Calculated properties

compound & case & functional & remark & net areal density of Co atoms added per cycle at 100 °C [atoms/nm²] & net areal density of Si atoms added per cycle at 100 °C [atoms/nm²] \\
\hline
Co(Me-amd)2/SiH$_{2}$I$_{2}$ thermal ALD process for CoSi$_{2}$ on the Co/Si-terminated CoSi$_{2}$(110) surface & doses: 10 Pa for 2 s then 100 Pa for 10 s, with 5 s purges, Me-amd: N,N'-dimethylacetamidinate & a mean-field microkinetic model on rev-vdW-DF2 (worse than guessing on published processes) & this model missed its lab check; the model has no sink for the precursor's carbon, so any that stays limits growth; some by-products' volatility is assumed; no growth of CoSi2, with solid C favoured; that may be false, as this functional puts deposition too far uphill; not yet steady & 0.016 & 0.032 \\